Simulation summary

* BiCuSeO (space group P4/nmm), (100) surface, 7.9 Å film: PBEsol electron affinity 3.75 eV
* TaSiAs (space group P4/nmm), neutral B interstitial, under +1% of biaxial strain in the (001) plane, 24-atom cell: PBE DOS near EF (about ±0.4 eV) 0.245 states/eV per atom
* Mg2CdZnO4 (space group R3m): PBE c13 86.46 GPa, c33 283.2 GPa, c44 61.26 GPa, VRH Poisson's ratio 0.292, longitudinal acoustic velocity (polycrystalline average) 6.547 km s⁻¹, polycrystalline shear wave velocity 3.546 km s⁻¹
* ScInSi2O7 (space group C2), cadmium replacing indium, 1 in 4: PBEsol energy of substitution 3.03 eV
* SnGe3SSe3 (space group Pm), antimony replacing selenium (site 3 of 3), 8.33% Sb: rev-vdW-DF2 theoretical width of the largest electronic gap close to EF 0.532 eV, theoretical gap between the highest occupied and lowest unoccupied levels 0.000 eV
* Ba2TiRuO6 (space group P4/mmm): LDA volume per atom 12.1 A^3/atom
* (100) Ga2AlP3 surface (space group I-4m2), 5.8 Å film: HSE06@PBE IP 5.96 eV
* (0001) beta-Si3N4 surface, 5.9 Å film: PBEsol electron affinity 3.93 eV; vs lab value: Si3N4 (amorphous): electron affinity 2.1 eV
* HAlO2 (space group Pmn21), neutral oxygen vacancy (site 2 of 2), 32-atom cell, from the pure elements: SevenNet-l3i5 (machine-learned potential) formation energy 4.46 eV
* YPd3N2I2 (space group Cc), tellurium replacing iodine (3-fold site), 1 in 8: r2SCAN+rVV10 DOS near EF (about ±0.4 eV) 0.375 states/eV per atom
* SnGeSe2S2 (space group C2): PBEsol enthalpy of mixing ΔH_mix from the I-4 end members SnGeS4 and SnGeSe4 2.434 meV/atom
* PdNiSi2 (space group Pmm2), (110) surface, 9.1 Å film: r2SCAN+rVV10 DOS near EF (about ±0.2 eV) 0.240 states/eV per atom
* HfTiNb2O8 (space group C222): PBE volume per atom 13.2 A^3/atom
* (010) YScInN3 surface (space group Imm2), 9.4 Å film: PBEsol IP 3.93 eV
* (010) BaAu2PbO4 surface (space group C2/m), 3.8 Å film: r²SCAN (remark: doubtful: it includes the strain energy of another functional's geometry) surface energy γ 0.40 J m-2
* Mo2WO9 (space group P-3m1): PBEsol volumetric mass density 5.259 g/cm^3, average nearest-neighbor distance 1.896 Å, length of lattice vector a 5.369 Å, cell parameter along the c axis 6.574 Å, average distance between W and its 6 nearest neighbours 1.904 Å, average distance between Mo and its 6 nearest neighbours 1.895 Å
* cubic AlN (space group F-43m), zinc replacing aluminum, 3.7% Zn: PBE length of lattice vector a 4.410 Å, doped-site bond distance d_avg, averaged over the 4 nearest neighbours 2.024 Å, relative change in mean atomic volume 0.607 %
* HfZrCN (space group R3m), neutral nitrogen antisite on the carbon site, 28-atom cell, from the pure elements: PET-OMat-S (machine-learned potential) formation energy -1.61 eV
* ordered Cd0.5Zn0.5S (space group R3m), neutral sulfur vacancy (next to 1 Cd and 3 Zn), 28-atom cell, from the pure elements: PET-OMat-S (machine-learned potential) formation energy 3.03 eV
* 1T-HfSe2 (space group P-3m1), sheet, 2 layers: LDA IP 5.64 eV
* 1T-HfS2 (space group P-3m1), sheet, 1 layer: PBE+D3(BJ) theoretical smallest direct gap 2.074 eV
* monoclinic HfO2, nitrogen replacing oxygen (3-fold site), 6.25% N: PBEsol net spin magnetic moment per cell 0.999 μB
* Cu6Zn (space group C2/m), (100) surface, 5.1 Å film: PBEsol average nearest-neighbor distance 2.477 Å, extent of the slab's atomic coordinates along the surface normal 4.189 Å, shortest interatomic distance d_min 2.453 Å
* (11-20) YAlO3 surface (space group R-3c), 8.0 Å film: BLYP IP 6.07 eV
* (110) CsCl-type TlI surface (space group Pm-3m), 14.9 Å film: LDA (remark: doubtful: it includes the strain energy of another functional's geometry) surface energy γ 0.19 J m-2
* zinc blende CdTe: PBEsol compression modulus 41 GPa; vs lab value: bulk modulus 43.7 GPa
* ordered InP0.5As0.5 (space group C222), sulfur replacing arsenic, under +1% of biaxial strain in the (110) plane ({100} on the underlying cubic axes), 1 in 8: MACE-MPA-0 (machine-learned potential) energy of substitution -0.24 eV
* ZnTe (space group P63mc), neutral Te vacancy (site 1 of 3), 36-atom cell: vdW-DF-C09 theoretical width of the largest electronic gap close to EF 1.462 eV, theoretical gap between the highest occupied and lowest unoccupied levels 1.462 eV; vs lab value: undoped ZnTe (phase not stated): band gap 2.26 eV (300 K, direct; zincblende and wurtzite not distinguished)
* Ag3AsS4 (space group P-43m), neutral arsenic antisite on the sulfur site, 32-atom cell: LDA (remark: doubtful) DOS near EF (about ±0.4 eV) 0.254 states/eV per atom
* (110) thortveitite-type Sc2Si2O7 surface, 15.4 Å film: PBE IP 7.15 eV
* TiV3O8 (space group Cmmm), N substituting for O (site 3 of 3), 1 in 16: PBEsol energy of substitution 3.19 eV
* CoNiSi2 (space group Pmc21): PBE DOS near EF (about ±0.2 eV) 0.340 states/eV per atom